Simulation summary

Q: What does r²SCAN-D4/SMD//B3LYP-D4 give for H3PO4-assisted hydrolysis of the Si–H bond of the silicon cluster model Si(SiH3)(OH)2-H in aqueous solution (3 further explicit waters, etchant at 1 mol/L, associative path) (remark: this method missed its lab check; in ωB97M-V/SMD it lies below a neighboring minimum, so is no barrier from that side)?
A: The Gibbs free energy difference ΔG at 25 °C of transition state 1 (Si-O formation accompanied by H transfer) with respect to the sum of the isolated reactants is 71.2 kJ mol⁻¹.

Task: estimate the LC-ωPBE-D3(BJ)/SMD//B3LYP-D4 result for the aqueous cleavage of the Si-O bond of SiH3-OH by water (helped by H3PO4) (3 further explicit waters, etchant at 1 mol/L, associative path) (remark: this method missed its lab check; in ωB97M-V/SMD it lies below a neighboring minimum, so is no barrier from that side).
Answer: Gibbs free energy difference ΔG at 25 °C of transition state 1 (Si-O formation accompanied by H transfer) with respect to the sum of the isolated reactants 47.3 kJ mol⁻¹ and free-energy change from the separated reactants to the second transition state (Si–O bond scission accompanied by hydrogen transfer) at 25 °C 47.9 kJ mol⁻¹

Q: What does LC-ωPBE-D3(BJ)/SMD//B3LYP-D4 give for HO2⁻ attack on the Ta-N bond of TaO(OH)2-NHTaO(OH)2 in water, with the O-O bond of HO2⁻ kept intact (cluster model of an oxidised Ta nitride surface) (3 further explicit waters, etchant at 1 mol/L, a path on which the metal first binds the new group) (remark: this method missed its lab check; includes the metal's uptake of water; the metal may hold too few waters; forms with a further bridge, which can be much lower, were left out)?
A: The free energy of the Ta–O bond-forming transition state TS1 relative to the isolated reactants at 25 °C is -149.8 kJ mol⁻¹, the free-energy difference at 25 °C (first intermediate, with the bond intact and a non-water entering group attached to the metal, minus separated reactants) is -174.9 kJ mol⁻¹, the free energy of the hydrogen-transfer transition state TS2 with respect to the isolated reactants at 25 °C is -164.1 kJ mol⁻¹, the free energy of intermediate 2, with the bond unbroken and a new non-aqua ligand on the metal centre, relative to the isolated reactants at 25 °C is -198.3 kJ mol⁻¹ and the free energy of intermediate 3 with respect to the isolated reactants at 25 °C (bond not yet cleaved, metal bearing a new group other than water) is -213.4 kJ mol⁻¹.

Task: estimate the PBE0-D3(BJ)/SMD//B3LYP-D4 result for Si-O bond breaking by HF2⁻(aq) in a cluster model of hydrogen silsesquioxane (SiH(OSiH3)2-OSiH3) (3 further explicit waters, etchant at 1 mol/L, associative path) (remark: this method missed its lab check; no saddle was found, so a constrained structure stands in for it).
Answer: free energy of the Si–F bond-forming transition state TS1 relative to the isolated reactants at 25 °C 51.1 kJ mol⁻¹

Q: What does PBE0-D3(BJ)/SMD//B3LYP-D4 give for the aqueous oxidation of the Si-Si bond of SiH2-SiH2 in the ring SiH2(SiH2)4 (a cluster model of amorphous silicon) by H2O2 (3 further explicit waters, etchant at 1 mol/L, multistep oxidation) (remark: this method missed its lab check; in ωB97M-V/SMD it lies below a neighboring minimum, so is no barrier from that side)?
A: The Gibbs free energy of the first transition state (Si-O bond formation and 2 H transfers) relative to the separated reactants at 25 °C is 91.1 kJ mol⁻¹.

Task: estimate the ωB97M-V/SMD//B3LYP-D4 result for Si-Si bond cleavage in SiF3-SiH2PH2 by OH⁻ in aqueous solution (P-doped Si cluster model) (3 further explicit waters, etchant at 1 mol/L, associative path) (remark: this method missed its lab check; no saddle was found, so a constrained structure stands in for it).
Answer: Gibbs free energy difference ΔG at 25 °C of transition state 1 (Si-O formation accompanied by H transfer) with respect to the sum of the isolated reactants 39.3 kJ mol⁻¹

Q: What does PBE0-D3(BJ)/SMD//B3LYP-D4 give for the aqueous-phase reaction of H2O2 with the germanium silicate model cluster GeF3–OSi(OH)3 that breaks the Ge–O bond but preserves the O–O bond (3 further explicit waters, etchant at 1 mol/L, associative path) (remark: this method missed its lab check; no saddle was found, so a constrained structure stands in for it)?
A: The free energy of the Ge–O bond-forming transition state TS1 relative to the isolated reactants at 25 °C is 14.6 kJ mol⁻¹.

Q: What does PBE0-D3(BJ)/SMD//B3LYP-D4 give for aqueous Ge–N bond cleavage by H2O2 (O–O bond intact) in the GeF3-NH2 cluster model of an oxidized germanium nitride surface (3 further explicit waters, etchant at 1 mol/L, associative path) (remark: this method missed its lab check; no saddle was found, so a constrained structure stands in for it)?
A: The free energy of the Ge–O bond-forming transition state TS1 relative to the isolated reactants at 25 °C is 30.3 kJ mol⁻¹.

Task: estimate the LC-ωPBE-D3(BJ)/SMD//B3LYP-D4 result for the aqueous cleavage of the Sn-O bond of Sn(OH)3-OGa(OH)2(H2O) (a cluster model of an oxide of In, Ga, Zn or Sn, such as IGZO or ITO) by H2O2 (keeping its O-O bond) (3 further explicit waters, etchant at 1 mol/L, a path on which the metal first binds the new group) (remark: this method missed its lab check; includes the metal's uptake of water; the metal may hold too few waters; forms with a further bridge, which can be much lower, were left out).
Answer: free energy of the Sn–O bond-forming transition state TS1 relative to the isolated reactants at 25 °C -29.8 kJ mol⁻¹, free-energy difference at 25 °C (first intermediate, with the bond intact and a non-water entering group attached to the metal, minus separated reactants) -57.3 kJ mol⁻¹ and free energy of the hydrogen-transfer transition state TS2 with respect to the isolated reactants at 25 °C -45.9 kJ mol⁻¹

Q: What does r²SCAN-D4/SMD//B3LYP-D4 give for the cleavage of the Si–O bond by H3PO4 in water for the Si(OSiH3)(OH)2-OSiH3 cluster model of SiO2 (3 further explicit waters, etchant at 1 mol/L, associative path) (remark: this method missed its lab check)?
A: The Gibbs free energy difference ΔG at 25 °C of transition state 1 (Si-O formation accompanied by H transfer) with respect to the sum of the isolated reactants is 49.3 kJ mol⁻¹.

Task: estimate the PBE0-D3(BJ)/SMD//B3LYP-D4 result for aqueous Ti–N bond cleavage by H2O2 (O–O bond intact) in the Ti(OH)3-NH2 cluster model of an oxidized titanium nitride surface (3 further explicit waters, etchant at 1 mol/L, a path on which the metal first binds the new group) (remark: this method missed its lab check; no saddle was found, so a constrained structure stands in for it; includes the metal's uptake of water; the metal may hold too few waters).
Answer: free energy of the Ti–O bond-forming transition state TS1 relative to the isolated reactants at 25 °C 0.3 kJ mol⁻¹